AlHCl2(ads) → AlCl2(ads) + H(ads) on the Ru(0001) surface was studied in r²SCAN+rVV10//rev-vdW-DF2 (remark: the same calculation in rev-vdW-DF2 missed its lab check), where its barrier height from the adsorbed reactant to the transition state equals 0.09 eV and its apparent activation energy relative to the gas-phase reactant equals -3.26 eV.
w-AlN:Sc with Sc at 27.1% of cation sites ((0001) film at 0% biaxial strain, one quasi-random Al35Sc13N48 cell, single domain) was studied in GGA-PBEsol (remark: not checked against measurements), where its elastic stiffness C11 equals 308 GPa, its elastic stiffness C12 equals 145 GPa, its elastic stiffness C13 equals 130 GPa, its elastic stiffness C33 equals 218 GPa and its elastic stiffness C44 equals 97 GPa.
Within r²SCAN-D4/SMD//B3LYP-D4, the solution-phase reaction Si(NH2)3(OSiF3) + H2O → Si(OH)(NH2)3 + SiF3(OH) (solvent: water) (undissociated molecules at 1 mol/L in pure water, no explicit solvent) (remark: checked against only a few measurements) is found to have a reaction Gibbs energy Δ_rG at 25 °C of 9.5 kJ/mol.
Within transition-state theory on ωB97M-V//r²SCAN+rVV10, the reaction C5H13O3Si* + H* → C5H14O3Si at a full inhibitor layer of trimethoxy(propyl)silane (bound by Si(nPr)(OMe)3 + H* → SiC5H13O2* + CH4O; 2.5 per nm²) on amorphous HfO2 film surface with an areal OH density of 6.7/nm² (1.19 nm² cell) (remark: r2SCAN+rVV10 missed its lab check on layers' densities and losses; a higher saddle may lie on the way; one patch of a glass that a learned potential made; the loss may only thin the layer) is found to have a log₁₀ of the net reaction rate per surface site (s⁻¹) at 150 °C, side reactions ignored of -5.2, a log₁₀ of the net reaction rate per surface site (s⁻¹) at 250 °C, side reactions ignored of 0.0, a log₁₀ of the net reaction rate per surface site (s⁻¹) at 350 °C, side reactions ignored of 3.4 and a log₁₀ of the net reaction rate per surface site (s⁻¹) at 450 °C, side reactions ignored of 5.6.
An O atom (bonded to 2 In and 1 Zn; 3.49 Å from the defect) at interstitial H (charge -1; as H on metal; nearest metals Ga at 1.7 Å, Zn at 1.8 Å, Ga at 3.1 Å, In at 3.4 Å and In at 3.5 Å) in low-density a-InGaZnO4 (ρ = 4.75 g/cm³) was studied in HSE06 on r²SCAN geometries (remark: such values missed their lab check; a learned potential made the glass; usually not the lowest form at this charge), where its ¹⁷O C_Q equals 4.39 MHz.
Within LAK, O on N's site in a stack of monoclinic ZrO2(010) between TiN(001) electrodes (4.2 Å inside the electrode from interface 1, at a site bonded to 6 Ti, 9.2×10¹³ per cm²) (remark: one site in one model) is found to have a Q_Bader(O) of -1.48 e.
the dissociation of adsorbed O3 into adsorbed O2 and O on O-precovered Rh(111) (9.9 O atoms per nm²) (1.01 nm² cell) was studied in harmonic transition-state theory on optB88-vdW//rev-vdW-DF2 (remark: the same calculation in rev-vdW-DF2 missed its lab check on clean surfaces' barriers; the saddle has no imaginary mode on a rigid slab; the layer rearranges into a higher form than its reference, and a lower one may exist; the search may have missed a lower arrangement of the layer), where its log10 of the reactive uptake coefficient at 300 °C, excluding site blocking by the layer equals 0.0.
cubic strontium titanate (#221) (cubic perovskite structure, in tension along [111], other stresses relaxed) was studied in r²SCAN (remark: in r2SCAN the structure is unstable, or nearly so, even before it's strained; run without spin, though a magnetic state lies lower at the highest stress), where its stored elastic energy at 45% elongation equals 1273.2 meV/atom, its stored elastic energy at 47.5% elongation equals 1375.0 meV/atom, its stored elastic energy at 50% elongation equals 1476.0 meV/atom, its stored elastic energy at 52.5% elongation equals 1576.0 meV/atom and its stored elastic energy at 55% elongation equals 1674.3 meV/atom.
Within transition-state theory on ωB97M-V//PBE0-D3(BJ), the gas-phase reaction Hf(OMe)3(OiPr) → HfH(OMe)3 + Me2CO (remark: not checked against measurements; the saddle lies below the separated products) is found to have a log10 k_uni (s⁻¹) in the high-pressure limit at 200 °C of -7.0, a log10 k_uni (s⁻¹) in the high-pressure limit at 300 °C of -3.4 and a log10 k_uni (s⁻¹) in the high-pressure limit at 400 °C of -0.9.
a two-atom system of uncharged Ne and K in free space (lowest electronic state found, relative to the separate atoms) was studied in scalar-relativistic CCSD(T) (remark: not checked against measurements), where its interaction energy at a separation of 0.125 Å equals 9675.6 eV, its interaction energy at a separation of 0.15 Å equals 7109.7 eV, its interaction energy at a separation of 0.2 Å equals 4150.1 eV, its interaction energy at a separation of 0.25 Å equals 2604.2 eV, its interaction energy at a separation of 0.3 Å equals 1741.5 eV and its interaction energy at a separation of 0.35 Å equals 1232.8 eV.
Within PBE0-D3(BJ)/SMD//B3LYP-D4 with no outer waters, [Zn(H2O)6]²⁺(aq) + C6H5N3(aq) ⇌ [Zn(C6H5N3)(H2O)5]²⁺(aq) + H2O (ligand, in any protonation state: benzotriazole) (remark: the same calculation in ωB97M-V/SMD missed its lab check; the method's mean absolute error on like measurements is 8.8 log units) is found to have a log10 of the complex formation constant at 25 °C of 0.1.
Re on Ti's site in free-standing monolayer TiS3 was studied in rev-vdW-DF2, where its equilibrium charge state at midgap equals 1 e.